DFT results

| formula | case | method | remark | result |
|---|---|---|---|---|
| bare Ru(0001) slab | reaction HfCp(NMe2)3 → Hf(C5H5)(NMe2)2* + NMe2* (HfCp(NMe2)3 = (cyclopentadienyl)tris(dimethylamido)hafnium) at a full inhibitor layer of butyl(dimethylamino)dimethylsilane (bound by SiMe2(nBu)(NMe2) → SiC8H20N* + ½ H2; 1.9 per nm²), 1.57 nm² periodic slab, gas held at 10 Pa | transition-state theory on optB88-vdW//r²SCAN+rVV10 | not checked against measurements; a product has no bond to the surface, and might desorb; other bonds change too; the inhibitors move aside, over an unknown barrier; the product can fall back, so it assumes a further step that takes 1 s; with estimated vibrations | log10 of the net rate per site in s⁻¹, ignoring competing reactions (150 °C) -25.4; log10 of the net rate per site in s⁻¹, ignoring competing reactions (250 °C) -22.0; log10 of the net rate per site in s⁻¹, ignoring competing reactions (350 °C) -21.2 |
| amorphous HfO2 with 6.7×10¹⁴ OH/cm² | reaction C6H5FN* + H* → FC6H4NH2 at a full inhibitor layer of FC6H4NH2 (bound by FC6H4NH2 + OH* → C6H5NF* + H2O; 3.3 per nm²), supercell area of 1.19 nm² | transition-state theory on HSE06-D3(BJ)//r²SCAN+rVV10 | r2SCAN+rVV10 missed its lab check on layers' densities and losses; one patch of a glass that a learned potential made; with estimated vibrations | log10 of the net rate per site in s⁻¹, ignoring competing reactions (150 °C) -2.1; log10 of the net rate per site in s⁻¹, ignoring competing reactions (250 °C) 1.7; log10 of the net rate per site in s⁻¹, ignoring competing reactions (350 °C) 4.1; log10 of the net rate per site in s⁻¹, ignoring competing reactions (450 °C) 5.5 |
| alpha-cristobalite SiO2(101) with 4.9 surface OCH3 sites/nm² | reaction OMe* + MoCl5 → Cl* + MoCl4(OMe), 1.63 nm² periodic slab, gas held at 10 Pa | transition-state theory on HSE06-D3(BJ)//r²SCAN+rVV10 | r2SCAN+rVV10 missed its lab check on sticking probabilities; an approximate top, which may be no true saddle; with estimated vibrations | log10 of the net rate per site in s⁻¹, ignoring competing reactions (150 °C) -8.0; log10 of the net rate per site in s⁻¹, ignoring competing reactions (250 °C) -6.9; log10 of the net rate per site in s⁻¹, ignoring competing reactions (350 °C) -6.2; log10 of the net rate per site in s⁻¹, ignoring competing reactions (450 °C) -5.6 |
| bare Cu(110) slab | reaction MoO2Cl2 → MoO2Cl* + Cl*, 1.08 nm² periodic slab, gas held at 10 Pa | transition-state theory on optB88-vdW//r²SCAN+rVV10 | r2SCAN+rVV10 missed its lab check on sticking probabilities; a structure isn't fully relaxed; an upper limit; no saddle was found | log10 of the net rate per site in s⁻¹, ignoring competing reactions (150 °C) 4.3; log10 of the net rate per site in s⁻¹, ignoring competing reactions (250 °C) 4.2; log10 of the net rate per site in s⁻¹, ignoring competing reactions (350 °C) 3.6; log10 of the net rate per site in s⁻¹, ignoring competing reactions (450 °C) 1.4 |
| bare (100) face of TiN | reaction MoO2Cl2 → MoO2Cl2* (between the inhibitors) at a full inhibitor layer of p-toluidine (bound by toluidine → C7H8N* + ½ H2; 5.6 per nm²), less one molecule per cell,, 1.78 nm² periodic slab, gas held at 10 Pa | transition-state theory on r²SCAN+rVV10 | not checked against measurements; from a constrained structure, not a true saddle; the top may be a constrained point on the way into the layer; with estimated vibrations | log10 of the net rate per site in s⁻¹, ignoring competing reactions (250 °C) -10.7; log10 of the net rate per site in s⁻¹, ignoring competing reactions (400 °C) -8.7; log10 of the net rate per site in s⁻¹, ignoring competing reactions (550 °C) -7.4 |
| bare W(110) | reaction Mo(cht)(CO)3 → Mo(cht)(CO)2* + CO* (Mo(cht)(CO)3 = tricarbonyl(cycloheptatriene)molybdenum) at a full inhibitor layer of ethanol (bound by EtOH → C2H5O* + ½ H2; 6.7 per nm²), 1.48 nm² cell, gas at 10 Pa | transition-state theory on rev-vdW-DF2//r²SCAN+rVV10 | not checked against measurements; a higher saddle may lie on the way; a spectator ligand has slipped on or left its metal; from a constrained structure, not a true saddle; other bonds change too; the inhibitors move aside, over an unknown barrier; the top is only an upper limit; the top may be a constrained point on the way into the layer; with estimated vibrations | log10 of the net rate per site in s⁻¹, ignoring competing reactions (150 °C) -36.9; log10 of the net rate per site in s⁻¹, ignoring competing reactions (250 °C) -30.8; log10 of the net rate per site in s⁻¹, ignoring competing reactions (350 °C) -26.6 |
| amorphous Si3N4 with 4.3 F and 4.3 NH per nm² | reaction F* + Hf(OtBu)4 → OtBu* + HfF(OtBu)3 (Hf(OtBu)4 = tetrakis(tert-butoxo)hafnium), 1.16 nm² cell, gas at 10 Pa | transition-state theory on HSE06-D3(BJ)//r²SCAN+rVV10 | r2SCAN+rVV10 missed its lab check on sticking probabilities; crowded by its periodic images; its edge-sharing tetrahedra may be unusually reactive; one patch of a glass that a learned potential made; the slab has a lower form; with estimated vibrations | log10 of the net rate per site in s⁻¹, ignoring competing reactions (150 °C) -5.7; log10 of the net rate per site in s⁻¹, ignoring competing reactions (250 °C) -5.7; log10 of the net rate per site in s⁻¹, ignoring competing reactions (350 °C) -5.6; log10 of the net rate per site in s⁻¹, ignoring competing reactions (450 °C) -5.6 |